Computed values

| crystal | symmetry | system | method | remark | result |
|---|---|---|---|---|---|
| gaseous WCp(CO)2(NO)⁺ | - | doublet, cation of: dicarbonyl(cyclopentadienyl)(nitrosyl)tungsten | ωB97X-D3(BJ) | - | bond angle ∠(C–W–N) 90 deg; ∠Cp–W–N 126 deg |
| TaRh2 | Pnma | r2SCAN structure, axes b < a < c | PBEsol | - | Sharvin conductance per unit area through the (001) plane 0.376 ×10¹⁵ S/m²; Sharvin conductance per unit area through the (100) plane 0.278 ×10¹⁵ S/m²; Sharvin conductance per unit area through the (010) plane 0.316 ×10¹⁵ S/m²; Sharvin conductance per unit area through the (110) plane 0.297 ×10¹⁵ S/m²; Sharvin conductance per unit area through the (101) plane 0.307 ×10¹⁵ S/m²; Sharvin conductance per unit area through the (011) plane 0.322 ×10¹⁵ S/m² |
| GaN(11-20) surface without adsorbates | - | reaction Al (adatom) + Ga (top layer) → Al (top layer) + Ga (adatom) (an adatom's exchange into the top layer), A = 1.14 nm² per surface cell | rev-vdW-DF2//r2SCAN+rVV10 | not checked against measurements | reaction energy ΔE -1.72 eV |
| Sc2Ru12P7 | P-6, no. 174 | r2SCAN lattice parameters and atomic positions | r2SCAN + Boltzmann transport with a constant mean free path | this method missed its lab check; so anisotropic that a polycrystal's value can lie far from the mean | apparent charge-carrier density from the modulus of the mean Hall constant at 295 K 1.18 ×10²² cm⁻³; μ_Hall/ℓ (T = 295 K, MFP ℓ in nm) 1.96 cm2/V·s |
| adatom of oxygen on the Mo3Si(110) surface terminated by silicon atoms | - | least tightly bound of 3 adsorbed O per cell (4.4 per nm²), on its energetically most favorable site, with the others kept on the surface | rev-vdW-DF2 | - | height of O relative to the top atomic plane of the clean surface 0.62 angstrom; r(O–nearest Si) 1.66 angstrom; r(O–nearest Mo) 2.07 angstrom; distance from O to its nearest O neighbor in the adlayer 2.80 angstrom; QTAIM charge of O -1.34 e |
| 4H-SiC | P63mc | N on C's site next to S on C's site, 4H polytype, charge +1, Cs symmetry, local vibrational mode: the highest of 2, in a phonon gap | RPBE at r2SCAN's lattice | its lab check passed, but had no case like this | harmonic mode frequency ω (96-site supercell, Brillouin zone sampled at one point) 676 cm^-1 |
| gaseous SiCl2(OMe)⁺ | - | singlet, cation of: dichloro(methoxo)silicon | ωB97X-D3(BJ) | - | Hirshfeld charge of the silicon atom 0.70 e; Hirshfeld net atomic charge on each chlorine 0.10 e; q_Hirshfeld(OMe) 0.08 e |
| Al(N(CH3)2)2(acac)/CoAl(110) (Al/Co-terminated) | - | acac: acetylacetonate | rev-vdW-DF2 | this method missed its lab check on binding energies | adsorption free energy in the harmonic approximation at 200 °C and 10 Pa -0.80 eV; adsorption free energy in the harmonic approximation at 300 °C and 10 Pa -0.43 eV; adsorption free energy in the harmonic approximation at 400 °C and 10 Pa -0.05 eV |